* MgHgZnS3 in No. 156, Bi_Hg (site 2 of 2), 1 out of 8: r²SCAN+rVV10 (remark: doubtful) net spin magnetic moment per cell 0.462 Bohr magnetons, maximum spin magnetic moment on a single atom 0.031 Bohr magnetons
* Y6ZnGeN8 in No. 111, V_N^0 (next to 3 Y and 1 Zn), simulation box of 32 atoms: r²SCAN+D3(BJ)-ATM (remark: doubtful: the cell isn't fully relaxed) net spin magnetic moment per cell 0.974 Bohr magnetons, maximum spin magnetic moment on a single atom 0.053 Bohr magnetons